amorphous In-Zn mixed oxide with a molar In-to-Zn ratio of 1:3, Zn atom (neighbours O at 1.89, 1.99 and 2.00 Å; H at 1.71 Å; nearest metal Zn at 2.72 Å; 1.71 Å from the defect) at an O vacancy holding one H (charge -1; as H on metal; the missing O was bonded to 1 In and 3 Zn; nearest metals Zn at 2.0 Å, Zn at 2.1 Å, Zn at 2.4 Å, In at 2.5 Å and Zn at 3.1 Å) by r2SCAN (remark: such values missed their lab check; a learned potential made the glass; it may ionize in a larger cell; metals trap two of the electrons, and in HSE06 such forms are almost never as stable as charge +1; includes a lasting rearrangement of the glass) => electric quadrupole interaction constant C_Q(⁶⁷Zn) 16.8 MHz, electric-field-gradient (EFG) asymmetry η 0.73
a-In–Ga–Zn–O with cation ratio In:Ga:Zn = 1:3:2, In atom (with a share of the trapped electrons; neighbours O at 2.25, 2.30, 2.35, 2.56 and 2.64 Å; nearest metal Zn at 2.84 Å; 3.27 Å from the defect) at interstitial H (charge -1; as a hydroxyl; nearest metals Ga at 2.3 Å, Zn at 2.6 Å, Ga at 2.7 Å, Zn at 2.9 Å and Zn at 3.3 Å) by HSE06 on r²SCAN geometries (remark: such values missed their lab check, which had only other elements; a learned potential made the glass; metals trap two of the electrons, and in HSE06 such forms are almost never as stable as charge +1) => indium-115 quadrupolar coupling C_Q -227 MHz, electric-field-gradient (EFG) asymmetry η 0.43
polar orthorhombic (Pca21) ZrO2 with Sr on 3.12% of the cation sites and compensating vacancies on 1.56% of the O sites, at zero stress, one Zr31SrO63 SQS realization, spatially uniform switching, roles of polar and spacer layers exchanged by r²SCAN+rVV10 (remark: this method missed its lab check; real films switch at far lower fields) => E_c,int from the path's maximum slope, forward direction 8.7 MV/cm, E_c (intrinsic, max. path slope, backward) 7.2 MV/cm
reaction cyclo[CH2CH2CHCHCH]* → CpH* + H* on Si-terminated tetragonal MoSi2(112) by harmonic transition-state theory on rev-vdW-DF2 (remark: this method missed its lab check on barriers) => common logarithm of the rate constant of the back reaction in s⁻¹ per site, at 300 °C and unit coverages 3.3
NH2/H-terminated Si(100)-(2×1) (one of each per dimer, all NH2 on the same side of the dimer row), Hf atom (in C9H24HfN3; bonded to 3 N, and to 2 N of the surface) of the adsorbed product of the step N-H* + Hf(NEtMe)4 → N-Hf(NEtMe)3* + HNEtMe, at a coverage of 0.85/nm² by HSE06 ΔSCF on r²SCAN+rVV10 geometries (remark: its lab check passed, but had no case like this; its calibration, in a metal, may not carry over; the product may have lower forms; less sure, as electrons probably drifted into a level that the hole pulls down; less sure for a transition metal in a compound) => Hf 4f7/2 XPS binding energy referred to the vacuum level of the surface before adsorption and calibrated to a single measured peak 19.27 eV
transition state of the gas-phase ligand exchange Si(CH3)3(N(CH3)2) + BH3 → SiH(CH3)3 + BH2N(CH3)2, on the S = 0 spin surface by ωB97X-D3(BJ) => incipient B–N bond distance 1.51 Å, Mayer bond order of the incipient B···N bond 0.90
gas-phase dissociative electron attachment e⁻ + AlHEt2 → AlEt2⁻ + H by ωB97M-V//ωB97X-D3(BJ) (remark: not checked against measurements) => thermochemical threshold at 0 K 2.64 eV
Mo (bcc) Σ57[-111](871) STGB by PBEsol (remark: the same calculation in r2SCAN missed its lab check) => GB energy 1.546 J m⁻²
amorphous Si3N4, reaction Si-N + H2S → Si-SH + H-N of one molecule with one Si-N bond, at one 1.78 Å bond picked for a low transition state, with the attacked Si bonded to 4 N, and the leaving N to 3 Si at angles of 116° and 125° to the bond by PBE0-D3(BJ) on r²SCAN+rVV10 geometries (remark: a learned potential made the glass; the molecule splits at another bond first; the attacked bond doesn't fully break) => calculated HOMO–LUMO gap of the product cell at Γ 4.90 eV
La-substituted rutile TiO2 (8-f.u. supercell, 2 La_Ti, 1 oxygen vacancy), lowest-energy ordering identified, epitaxial (110) film strained biaxially by +2%, P1, parent rutile axes with a ≤ b by PBEsol on r²SCAN+rVV10 geometries (remark: this method missed its lab check; the rutile cell is partly reconstructed; for one orientation of the dopants) => optical dielectric constant ε_opt (E ∥ a) 4.97, bb component of the electronic dielectric tensor 5.07, optical-frequency dielectric constant for E ∥ c 5.48
a-InGaZnO4 at a low density of 4.75 g/cm³, O atom (bonded to 1 In, 1 Ga and 1 Zn at 1.87 to 2.20 Å), quenched sample no. 7, free of defects by HSE06 on r²SCAN geometries (remark: such values missed their lab check; a learned potential made the glass) => ¹⁷O quadrupolar coupling constant C_Q -3.05 MHz
tetragonal rutile tin(IV) oxide, Ta-on-Sn substitution, defect charge of +1 by HSE06 (partly with r²SCAN force constants) + T-matrix (remark: not checked against measurements; the defect's scattering is probably a little low; a weak resonance can come from the cell's size) => phonon-scattering resonance frequency f_res 2.5 THz
α-cristobalite SiO2(101) with 4.9 single silanols per nm², band of the scissor of SiH2 bonded to two O (one mode per cell) at the reacting site after the step O-SiH3* + H2O → O-SiH2(OH)* + H2 (earlier: SiH3(NiPr2) binds at O-H and loses NiPr2 as HNiPr2), 1.6 nm² cell by PBEsol (remark: not checked against measurements; the product may have lower forms; rough, from few k-points) => IR intensity per cell summed over both in-plane directions 40 km/mol
lone titanium atom on a free-standing one-layer 1H-WS2 membrane with a top-side S vacancy dimer, adatom site after deposition from below by r²SCAN+rVV10 => Ti Bader charge 1.30 e, Hirshfeld spin population of Ti, N↑ − N↓ 1.81 μB, net spin magnetization 2 μB, distance of closest approach between Ti and S atoms 2.38 Å, distance of closest approach between Ti and W atoms 3.04 Å
nitrogen incorporated in place of oxygen in an amorphous oxide of In, Ga and Zn in the atomic ratio 3:2:1, O site, pre-defect bonds to In of 2.08/2.13/2.27 Å, E_F = E_C, vs. ½N2 and ½O2 by DD-PBE0 (remark: a learned potential made the glass; not checked against measurements, and a related check on crystals missed; a single hole may be bound too weakly; one site in one model) => charged-state formation energy (q = 0) 4.58 eV
amorphous Al2O3 with 7.2 OH per nm², reaction [C4H7O2]* + MoCl5 → Cl* + [C4H7O2]MoCl4* at a full inhibitor layer of butanoic acid (bound by nPrCOOH + OH* → C4H7O2* + H2O; 4.5 per nm²), 1.11 nm² cell, gas at 10 Pa by transition-state theory on r²SCAN+rVV10 (remark: not checked against measurements; from a constrained structure, not a true saddle; one patch of a glass that a learned potential made; the constraint may raise the top; the slab has a lower form; with estimated vibrations) => Arrhenius activation energy of the reaction from the adsorbed state at 400 °C 0.74 eV, lg(A/s⁻¹) for the forward reaction of the adsorbed reactant, T = 400 °C 10.3, log10 of the forward rate constant from the adsorbed state (s⁻¹) at 400 °C 4.8, log₁₀ of the forward reaction rate per surface site (s⁻¹) at 400 °C, back reaction ignored -4.5
clean TiN(100), reaction Ru(tmm)(CO)3 → Ru(tmm)(CO)2* + CO* (Ru(tmm)(CO)3 = tricarbonyl(trimethylenemethane)ruthenium) at a full inhibitor layer of butyltrihydroxysilane (bound by Si(nBu)(OH)3 → SiC4H11O3* + ½ H2; 5.6 per nm²), less one molecule per cell,, 1.78 nm² periodic slab, gas held at 10 Pa by transition-state theory on r²SCAN+rVV10 (remark: not checked against measurements; from a constrained structure, not a true saddle; the final products' energy is unknown; with estimated vibrations) => log10(r_net / s⁻¹) per site at 150 °C, competing reactions neglected -76.5, log10(r_net / s⁻¹) per site at 250 °C, competing reactions neglected -62.4, log10(r_net / s⁻¹) per site at 350 °C, competing reactions neglected -52.7
tantalum monophosphide [I41md, #109], isolated 1.09 nm thick (112) slab, asymmetric slab of 10 atomic layers, Ta-terminated top surface by r2SCAN (remark: magnetic here, unlike the bulk, perhaps spuriously; functionals differ widely on its moments) => density of states at the Fermi level 0.544 states/(eV atom)
pair of neutral Br and I atoms in vacuum, for the lowest-energy unrestricted determinant found by scalar-relativistic r²SCAN => N_α − N_β at R = 2.2 Å 0.00, N_α − N_β at R = 2.4 Å 0.00
an isolated pair of neutral S and Lu atoms, lowest electronic state found, relative to the separate atoms by scalar-relativistic Hartree-Fock (remark: not checked against measurements) => E_int at R = 1.2 Å 53.93 eV, E_int at R = 1.3 Å 35.86 eV, E_int at R = 1.4 Å 23.73 eV, E_int at R = 1.5 Å 15.31 eV, E_int at R = 1.6 Å 8.949 eV, E_int at R = 1.8 Å 1.214 eV
elemental rhodium, diffusion of Rh-site Nb via Rh vacancies, path: the lowest for long-range travel by r2SCAN => diffusion barrier 1.90 eV
the fourth transition state in the aqueous cleavage of the Si-O bond of SiF3-OSiH3 (a cluster model of SiO2) by HF, 3 further explicit waters, etchant at 1 mol/L, associative path; at this point: Si-O breaks and H transfer by ωB97M-V/SMD//B3LYP-D4 => Wiberg bond order between the central Si and the leaving O 0.04, intrinsic atomic orbital partial charge on the central silicon atom 2.05 e, net atomic charge of the leaving O from IAO population analysis -0.91 e
zircon-type ZrSiO4, N-on-O substitution, charge -1, atom: Si with 3 O at 1.64 to 1.65 Å and 1 N at 1.65 Å, 1.7 Å from the defect by r²SCAN ΔSCF (remark: such values missed their lab check; the frozen core may make Si's shifts 10 to 20% too large) => ΔE_B(Si 2p) relative to the perfect crystal -1.14 eV, initial-state contribution to the Si 2p core-level shift relative to the perfect crystal -0.93 eV, ΔE_B(Si 2p) due to final-state effects (vs. the pristine host) -0.21 eV
hydrolysis of the Si-Si bond in Si(SiH3)2(OH)-SiH3 (a cluster model of silicon) in aqueous solution, associative reaction in pure water with 3 more waters included explicitly by DLPNO-CCSD(T)/CBS//B3LYP-D4 plus ωB97M-V/SMD solvation (remark: this method missed its lab check) => Gibbs free energy barrier at 25 °C (largest rise from the reactants or any preceding minimum) 119.2 kJ mol⁻¹, log10 k (Eyring, per bond, k in s⁻¹, 25 °C, pure water) -8.1